{"formula": "AuCuTe2Se2", "sg": "P2/c", "xc": "r²SCAN", "interband imaginary permittivity ε″ at 3 eV": 9.0, "interband imaginary permittivity ε″ at 5 eV": 7.0}
{"formula": "Ir5Sr2Si4", "sg": "Fmmm", "xc": "r²SCAN", "interband imaginary permittivity ε″ at 3 eV": 8.7, "interband imaginary permittivity ε″ at 5 eV": 6.2}
{"formula": "Al2ZnTi3", "sg": "P4/mmm", "xc": "r²SCAN", "interband imaginary permittivity ε″ at 0.5 eV": 52, "interband imaginary permittivity ε″ at 0.75 eV": 42, "interband imaginary permittivity ε″ at 1 eV": 32, "interband imaginary permittivity ε″ at 1.25 eV": 23, "interband imaginary permittivity ε″ at 1.5 eV": 22, "interband imaginary permittivity ε″ at 2 eV": 17}
{"formula": "SnRh2La6", "sg": "C2/m", "xc": "r²SCAN", "interband imaginary permittivity ε″ at 3 eV": 14, "interband imaginary permittivity ε″ at 5 eV": 7.5}
{"formula": "ZnCu3Te4", "sg": "P-43m", "xc": "r²SCAN", "interband imaginary permittivity ε″ at 3 eV": 2.3, "interband imaginary permittivity ε″ at 5 eV": 13}
{"formula": "Y6CSe3S2", "sg": "C2/m", "xc": "r²SCAN", "interband imaginary permittivity ε″ at 3 eV": 4.1, "interband imaginary permittivity ε″ at 5 eV": 6.8}
{"formula": "ordered Hf0.25Ti0.75Ru", "sg": "Pmmm", "xc": "r²SCAN", "interband imaginary permittivity ε″ at 3 eV": 26, "interband imaginary permittivity ε″ at 5 eV": 15}
{"formula": "Sc8O3N5", "sg": "R-3m", "xc": "r²SCAN", "interband imaginary permittivity ε″ at 0.5 eV": 3.5, "interband imaginary permittivity ε″ at 0.75 eV": 1.2, "interband imaginary permittivity ε″ at 1 eV": 0.75, "interband imaginary permittivity ε″ at 1.25 eV": 0.92, "interband imaginary permittivity ε″ at 1.5 eV": 0.94, "interband imaginary permittivity ε″ at 2 eV": 0.59}
{"formula": "Mo3VTi", "sg": "Cmcm", "xc": "r²SCAN", "interband imaginary permittivity ε″ at 3 eV": 20, "interband imaginary permittivity ε″ at 5 eV": 16}
{"formula": "ordered Ba0.5Ca0.5Pd", "sg": "R-3m", "xc": "r²SCAN", "interband imaginary permittivity ε″ at 3 eV": 8.1, "interband imaginary permittivity ε″ at 5 eV": 3.2}
{"formula": "Al4Ga2Hf3", "sg": "C2/m", "xc": "r²SCAN", "interband imaginary permittivity ε″ at 0.5 eV": 62, "interband imaginary permittivity ε″ at 0.75 eV": 57, "interband imaginary permittivity ε″ at 1 eV": 45, "interband imaginary permittivity ε″ at 1.25 eV": 29, "interband imaginary permittivity ε″ at 1.5 eV": 26, "interband imaginary permittivity ε″ at 2 eV": 22}
{"formula": "Rh3CaP2", "sg": "C2/m", "xc": "r²SCAN", "interband imaginary permittivity ε″ at 3 eV": 13, "interband imaginary permittivity ε″ at 5 eV": 6.5}
{"formula": "Ta2MoIr", "sg": "Fm-3m", "xc": "r²SCAN", "interband imaginary permittivity ε″ at 0.5 eV": 41, "interband imaginary permittivity ε″ at 0.75 eV": 24, "interband imaginary permittivity ε″ at 1 eV": 16, "interband imaginary permittivity ε″ at 1.25 eV": 15, "interband imaginary permittivity ε″ at 1.5 eV": 19, "interband imaginary permittivity ε″ at 2 eV": 31}
{"formula": "Mg2Rh3Ge", "sg": "Cmmm", "xc": "r²SCAN", "interband imaginary permittivity ε″ at 3 eV": 11, "interband imaginary permittivity ε″ at 5 eV": 6.8}
{"formula": "Y6Ge3Se2S", "sg": "C2/m", "xc": "r²SCAN", "interband imaginary permittivity ε″ at 0.5 eV": 14, "interband imaginary permittivity ε″ at 0.75 eV": 12, "interband imaginary permittivity ε″ at 1 eV": 13, "interband imaginary permittivity ε″ at 1.25 eV": 13, "interband imaginary permittivity ε″ at 1.5 eV": 12, "interband imaginary permittivity ε″ at 2 eV": 9.8}
{"formula": "Ru2Y3", "sg": "P6_3/m", "xc": "r²SCAN", "interband imaginary permittivity ε″ at 0.5 eV": 57, "interband imaginary permittivity ε″ at 0.75 eV": 59, "interband imaginary permittivity ε″ at 1 eV": 36, "interband imaginary permittivity ε″ at 1.25 eV": 27, "interband imaginary permittivity ε″ at 1.5 eV": 28, "interband imaginary permittivity ε″ at 2 eV": 22}
{"formula": "Ag2Pd2Mg3", "sg": "C2/m", "xc": "r²SCAN", "interband imaginary permittivity ε″ at 0.5 eV": 69, "interband imaginary permittivity ε″ at 0.75 eV": 51, "interband imaginary permittivity ε″ at 1 eV": 27, "interband imaginary permittivity ε″ at 1.25 eV": 17, "interband imaginary permittivity ε″ at 1.5 eV": 11, "interband imaginary permittivity ε″ at 2 eV": 4.2}
{"formula": "NbMo2Ge6", "sg": "C222", "xc": "r²SCAN", "interband imaginary permittivity ε″ at 0.5 eV": 21, "interband imaginary permittivity ε″ at 0.75 eV": 23, "interband imaginary permittivity ε″ at 1 eV": 20, "interband imaginary permittivity ε″ at 1.25 eV": 27, "interband imaginary permittivity ε″ at 1.5 eV": 26, "interband imaginary permittivity ε″ at 2 eV": 31}
{"formula": "AlPt2La", "sg": "P6_3/mmc", "xc": "r²SCAN", "interband imaginary permittivity ε″ at 3 eV": 14, "interband imaginary permittivity ε″ at 5 eV": 6.0}
{"formula": "In6MgCa5", "sg": "Immm", "xc": "r²SCAN", "interband imaginary permittivity ε″ at 0.5 eV": 78, "interband imaginary permittivity ε″ at 0.75 eV": 34, "interband imaginary permittivity ε″ at 1 eV": 32, "interband imaginary permittivity ε″ at 1.25 eV": 27, "interband imaginary permittivity ε″ at 1.5 eV": 22, "interband imaginary permittivity ε″ at 2 eV": 11}
{"formula": "BaPdSi3", "sg": "I4mm", "xc": "r²SCAN", "interband imaginary permittivity ε″ at 3 eV": 18, "interband imaginary permittivity ε″ at 5 eV": 7.5}
{"formula": "IrCoMn4Si2", "sg": "P-4m2", "xc": "r²SCAN", "interband imaginary permittivity ε″ at 3 eV": 19, "interband imaginary permittivity ε″ at 5 eV": 8.6}
{"formula": "GaPdHf2", "sg": "Amm2", "xc": "r²SCAN", "interband imaginary permittivity ε″ at 0.5 eV": 45, "interband imaginary permittivity ε″ at 0.75 eV": 37, "interband imaginary permittivity ε″ at 1 eV": 43, "interband imaginary permittivity ε″ at 1.25 eV": 32, "interband imaginary permittivity ε″ at 1.5 eV": 21, "interband imaginary permittivity ε″ at 2 eV": 18}
{"formula": "InAsTe3", "sg": "P2_1/m", "xc": "r²SCAN+rVV10", "interband imaginary permittivity ε″ at 3 eV": 25, "interband imaginary permittivity ε″ at 5 eV": 5.8}
{"formula": "Cd2Ba3As4", "sg": "C2/m", "xc": "r²SCAN+rVV10", "interband imaginary permittivity ε″ at 3 eV": 12, "interband imaginary permittivity ε″ at 5 eV": 7.7}
{"formula": "In3Ga", "sg": "Imm2", "xc": "r²SCAN", "interband imaginary permittivity ε″ at 0.5 eV": 160, "interband imaginary permittivity ε″ at 0.75 eV": 144, "interband imaginary permittivity ε″ at 1 eV": 80, "interband imaginary permittivity ε″ at 1.25 eV": 51, "interband imaginary permittivity ε″ at 1.5 eV": 31, "interband imaginary permittivity ε″ at 2 eV": 12}
{"formula": "In2PtMg3La3", "sg": "P-62m", "xc": "r²SCAN", "interband imaginary permittivity ε″ at 3 eV": 7.6, "interband imaginary permittivity ε″ at 5 eV": 7.0}
{"formula": "Ru3La4C5", "sg": "C2/m", "xc": "r²SCAN", "interband imaginary permittivity ε″ at 3 eV": 11, "interband imaginary permittivity ε″ at 5 eV": 6.7}
{"formula": "Ag2MgInSe4", "sg": "I-4", "xc": "r²SCAN+rVV10", "interband imaginary permittivity ε″ at 0.5 eV": 10, "interband imaginary permittivity ε″ at 0.75 eV": 7.0, "interband imaginary permittivity ε″ at 1 eV": 5.3, "interband imaginary permittivity ε″ at 1.25 eV": 2.2, "interband imaginary permittivity ε″ at 1.5 eV": 0.98, "interband imaginary permittivity ε″ at 2 eV": 0.73}
{"formula": "CaCuGe3", "sg": "P2/m", "xc": "r²SCAN", "interband imaginary permittivity ε″ at 0.5 eV": 75, "interband imaginary permittivity ε″ at 0.75 eV": 40, "interband imaginary permittivity ε″ at 1 eV": 22, "interband imaginary permittivity ε″ at 1.25 eV": 20, "interband imaginary permittivity ε″ at 1.5 eV": 20, "interband imaginary permittivity ε″ at 2 eV": 18}
{"formula": "Al6PdY2", "sg": "P-3m1", "xc": "r²SCAN", "interband imaginary permittivity ε″ at 0.5 eV": 71, "interband imaginary permittivity ε″ at 0.75 eV": 39, "interband imaginary permittivity ε″ at 1 eV": 37, "interband imaginary permittivity ε″ at 1.25 eV": 34, "interband imaginary permittivity ε″ at 1.5 eV": 32, "interband imaginary permittivity ε″ at 2 eV": 21}
{"formula": "MoNb2Sb", "sg": "Ama2", "xc": "r²SCAN", "interband imaginary permittivity ε″ at 3 eV": 24, "interband imaginary permittivity ε″ at 5 eV": 10}